Computed values

compound & symmetry & case & theory & remark & result & measured \\
\hline
trigonal RuNa$_{2}$F$_{6}$ & P$\bar{3}$1m & neutral vacant F site, 27-site supercell, all Δμ = 0 relative to the elemental phases & SevenNet-0 (machine-learned potential) & - & defect formation enthalpy ΔH$_{f}$ 3.34 eV & - \\
ZnAl2Se3Te & P1 & neutral Zn-on-Se antisite (site 3 of 3), 35-atom cell & HSE06 & - & calculated max. energy gap near E$_{F}$ 1.677 eV; calculated occupied-unoccupied gap 1.677 eV & - \\
tetragonal ordered Au$_{4}$Si$_{0.5}$Ge$_{0.5}$O$_{4}$ & P$\bar{4}$ & - & r2SCAN & - & electron effective mass m* 0.79 m_e & - \\
FeSO4 & Pnma & - & HSE06 & - & calculated max. energy gap near E$_{F}$ 4.013 eV; calculated occupied-unoccupied gap 4.013 eV; largest single-site spin moment (m$_{max}$) 3.569 μB & FeSO4 (CrVO4 type, Cmcm): ordered moment = 4.1 μB (for Fe) \\
L12 Pd$_{3}$V & - & substitutional Ce on the vanadium site, 1 of 8 replaced & PBEsol & - & electronic DOS in a window of about ±0.4 eV centered on the Fermi energy 1.123 states/eV per atom; electron spin polarization in an energy window around E$_{F}$ 57.47 %; total spin magnetic moment of the cell 8.452 μB; largest single-site spin moment (m$_{max}$) 1.414 μB & - \\
trigonal Pt$_{3}$Zr$_{2}$Se$_{10}$ & P$\bar{3}$m1 & - & MVS & - & electronic DOS in a window of about ±0.4 eV centered on the Fermi energy 0.105 states/eV per atom & - \\
rhombohedral Sn$_{2}$Ni$_{3}$Au$_{2}$ & R$\bar{3}$m & neutral vacant Ni site (14-fold site), 28-site supercell, all Δμ = 0 relative to the elemental phases & PBEsol & - & defect formation enthalpy ΔH$_{f}$ 0.20 eV & - \\
tetragonal Mn$_{2}$VNb & P4/mmm & - & r2SCAN & doubtful & mean magnitude of the group velocity on the Fermi surface 4.700 10⁵ m/s & - \\
orthorhombic AuBa(1 0 0) slab & Pnma & 12.4 Å slab & rMS-RPBEl & - & work function 1.75 eV & - \\
tetragonal CuRbO & I4/mmm & substitutional Cd on the Cu site, 1 of 12 replaced & HSE06 & - & calculated max. energy gap near E$_{F}$ 1.233 eV; calculated occupied-unoccupied gap 0.862 eV; total spin magnetic moment of the cell 1 μB; largest single-site spin moment (m$_{max}$) 0.164 μB & - \\
SrAgVTe3 & P21/m & (010) surface, 4.2 Å film & PBEsol+DMFT & - & largest long-lived d-shell local moment in the paramagnetic state 2.303 μB; largest instantaneous d-shell magnetic moment 2.689 μB & - \\
tetragonal ordered Mg$_{0.4}$Zn$_{0.6}$S$_{0.8}$Se$_{0.2}$ & I$\bar{4}$m2 & - & PET-MAD-S 1.6 (machine-learned potential) & - & cell volume per atom 21.4 Å^3/atom & - \\
tetragonal Au$_{3}$Mg$_{2}$Ca & P4/mmm & - & HSE06 & - & cell volume per atom 19.8 Å^3/atom & - \\
monoclinic Zn$_{8}$Ag$_{3}$La$_{3}$ & C2/m & neutral vacant La site (site 2 of 2), 28-site supercell, all Δμ = 0 relative to the elemental phases & HSE06 & doubtful: it includes the strain energy of another functional's geometry & defect formation enthalpy ΔH$_{f}$ 3.09 eV & - \\
Mo3GeSi5 & Imm2 & (010) surface, 9.6 Å film & v2-sregTM & - & electronic DOS in a window of about ±0.2 eV centered on the Fermi energy 0.526 states/eV per atom & - \\
ZnPSeS2 & C2/m & - & GLLB-SC & - & calculated lowest direct band-gap energy E$_{dir}$ 3.352 eV & - \\